r2SCAN+rVV10 predicts that the reaction Si-O + NH3 → Si-NH2 + H-O of one molecule with one Si-O bond in Si₄O₅N₂ in the amorphous state (at one 1.61 Å bond picked as typical, with the attacked Si bonded to 3 O and 1 N, and the leaving O to 2 Si at an angle of 131° to the bond) (remark: not checked against measurements; a learned potential made the glass) has an energy of the molecule beside the bond before it reacts (relative to the free gas and the empty glass) of 0.06 eV.
ωB97X-D3(BJ) gives gaseous TaO(OMe)2⁺ (singlet, cation of: dimethoxooxotantalum) a zero-point energy of 2.395 eV.
PBEsol gives wurtzite AlN with 4.17% B on the cation sublattice ((0001) film at -1% biaxial strain, one quasi-random Al46B2N48 cell, single domain) (remark: not checked against measurements) an elastic constant C11 of 404 GPa, an elastic constant C12 of 153 GPa, an elastic constant C13 of 110 GPa, an elastic constant C33 of 391 GPa and an elastic constant C44 of 110 GPa.
HSE06 on r2SCAN geometries gives a Zn atom (bonded to 4 O; 2.78 Å from the defect) at an O vacancy (charge 0; the missing O was bonded to 1 In, 1 Ga and 2 Zn; nearest metals Ga at 1.7 Å, In at 1.8 Å, Zn at 1.9 Å, Zn at 2.8 Å and Zn at 2.9 Å) in a-In–Ga–Zn–O with cation ratio In:Ga:Zn = 5:1:6 (remark: such values missed their lab check; a learned potential made the glass) a quadrupole coupling C_Q of ⁶⁷Zn of 25.8 MHz.
ωB97X-D3(BJ) predicts that the insertion CrO₂Cl₂(g) + SiH₂(g) → CrO₂(SiH₂Cl)Cl(g) (remark: a species has a lower, rearranged form) has a Cr-Cl distance (broken bond, in the product) of 3.56 Å, a Cr-Cl Mayer bond order (broken bond, in the product) of 0.04, a Cr-Si distance (new bond in the product) of 2.38 Å, a Cr-Si Mayer bond order (new bond in the product) of 0.79, a Si-Cl distance (new bond in the product) of 2.03 Å and a Si-Cl Mayer bond order (new bond in the product) of 1.18.
r2SCAN predicts that an O atom (of a hydroxyl; neighbours Ga at 1.95 Å (which has 5 O), In at 2.09 Å (6 O), In at 2.49 Å (6 O); H at 0.971 Å; 0.97 Å from the defect) at interstitial H (charge +1; as a hydroxyl; nearest metals Ga at 2.5 Å, Ga at 2.6 Å, In at 2.7 Å, In at 3.0 Å and In at 3.0 Å) in a-In-Ga-O (cation ratio In:Ga = 1:1) (remark: such values missed their lab check; a learned potential made the glass) has a quadrupole coupling C_Q of ¹⁷O of -6.72 MHz and a field-gradient asymmetry η of 0.64.
r2SCAN with HSE06 band edges predicts that interstitial P in BN (F-43m) (remark: a lower state may be missing; a further charge may be stable; the guest may have taken a host atom's site) has a highest stable charge of 3 e.
transition-state theory on optB88-vdW//r2SCAN+rVV10 gives isopropoxodimethylaluminium adsorbed on a full inhibitor layer of acetylacetone (enol) (bound by Hacac + OH* → C5H7O2* + H2O; 3.6 per nm²), less one molecule per cell, on amorphous Al2O3 with 7.2 OH per nm² (1.11 nm² cell, gas at 10 Pa) (remark: not checked against measurements; a better pose may have been missed; one patch of a glass that a learned potential made; the slab has a lower form; with estimated vibrations) a log10 of the equilibrium fractional coverage by the intact molecule, ignoring reactions (250 °C) of -3.9.
DD-PBE0 gives interstitial O in amorphous InGaZnO4 of low density (5.24 g/cm³) (at a site where it rests at charge 0 as a peroxide ion, with O bonded to Ga at 1.87 Å, Zn at 2.11 Å, and O bonded to Ga at 1.91 Å, In at 2.54 Å) (remark: a learned potential made the glass; not checked against measurements, and a related check on crystals missed; one site in one model) a transition level below conduction band (0/-2) of 1.73 eV and a transition level above valence band (0/-2) of 1.87 eV.
r2SCAN predicts that an O vacancy in o-HfO₂ (No. 29) (on the O site with 4 Hf neighbours at a mean 2.18 Å, net spin 1 μB at charge +1 and 0 μB at charge 0, in a metastable form at charge +1) (remark: such values missed their lab check) has an emission width at 0 K (electron capture at charge +1) of 0.46 eV and an emission width at 0 K (hole capture at charge 0) of 0.47 eV.
r2SCAN+rVV10 on r2SCAN geometries predicts that one impact of a neutral 15 eV He atom on pristine W(100) (incident along the normal, on a line that passes 0.70 Å from W at the top and 1.64 Å from W 1.5 Å below the top, slab at 0 K, at the moment of the greatest force on the projectile) (remark: not checked against measurements; one trajectory, not a mean) has a potential energy (relative to the slab at rest and the projectile far away) of 9.94 eV.
RPBE//rev-vdW-DF2 gives the decomposition of the PO adsorbate to O and P adatoms on molybdenum (110) an activation barrier from the adsorbed reactant of 0.13 eV.